Calculated properties

6-cation-layer brookite TiO2(001) slab in vacuum, H2O adsorbed on both surfaces at 5 per 50 Å² each, indexed to lattice parameters 9.2, 5.4 and 5.1 Å
functional: r2SCAN on r2SCAN+rVV10 geometries
remark: not checked against measurements; some molecules are loosely bound and turn easily; sensitive to the arrangement of H
absolute vacuum-level difference between the two surfaces: 0.74 eV

m-HfO2 (100) slab in vacuum (P21/c, 6 cation layers), each surface carrying 2 added H2O per 27 Å²
functional: r2SCAN on r2SCAN+rVV10 geometries
remark: not checked against measurements; sensitive to the arrangement of H
absolute vacuum-level difference between the two surfaces: 0.00 eV

vacuum-separated Hf0.5Zr0.5O2 (101) slab containing 5 cation planes and constructed from the tetragonal structure (space group P42/nmc), indices based on a 3.6 × 3.6 × 5.2 Å unit cell, layered Hf/Zr ordering, 3 adsorbed H2O per face, 45 Å² surface cell
functional: LDA on r2SCAN+rVV10 geometries
remark: not checked against measurements; it may have no barrier to the lower form; sensitive to the arrangement of H; only metastable
absolute vacuum-level difference between the two surfaces: 0.30 eV

a free-standing (011) film of 8 cation layers cut from monoclinic (P21/c) ZrO2, with 1 NH3 taken up on each face per 38 Å² cell
functional: r2SCAN+rVV10
remark: not checked against measurements; sensitive to the arrangement of H
absolute vacuum-level difference between the two surfaces: 0.01 eV
IE shift vs. bare film (from bulk Ev, avg. of both faces): -0.18 eV

β-Ga2O3(010) slab in vacuum (10 cation layers, bulk space group C2/m), H2O adsorbed on both surfaces at 10 per 69 Å² each, indexed to lattice parameters 12.2, 3.0 and 5.8 Å
functional: PBEsol on r2SCAN+rVV10 geometries
remark: not checked against measurements; some molecules are loosely bound and turn easily; sensitive to the arrangement of H
absolute vacuum-level difference between the two surfaces: 0.00 eV

free-standing α-Al2O3 in the corundum structure (R-3c, (11-20) slab, thickness = 6 cation layers), HF adsorbed on both surfaces at 4 per 36 Å² each, indexed to lattice parameters 4.8, 4.8 and 13.0 Å
functional: r2SCAN+rVV10
remark: not checked against measurements; some molecules are loosely bound and turn easily; sensitive to the arrangement of H
absolute vacuum-level difference between the two surfaces: 0.01 eV
IE shift vs. bare film (from bulk Ev, avg. of both faces): -0.78 eV

free-standing (0001) film of 4 cation layers cut from hexagonal (P-3m1) La2O3, indices based on a 3.9 × 3.9 × 6.1 Å unit cell, 2×2 supercell, coverage of 7 H2O per 53 Å² on each side
functional: LDA on r2SCAN+rVV10 geometries
remark: not checked against measurements; the film left that phase as it relaxed, and what it became depends on the search; the phase may yet survive in DFT; some molecules are loosely bound and turn easily; sensitive to the arrangement of H
absolute vacuum-level difference between the two surfaces: 0.00 eV

a free-standing (10-10) film of 6 cation layers cut from wurtzite (P63mc) AlN, 2×1 cell, with 2 HCl taken up on each face per 31 Å² cell
functional: LDA on r2SCAN+rVV10 geometries
remark: not checked against measurements; sensitive to the arrangement of H
absolute vacuum-level difference between the two surfaces: 0.00 eV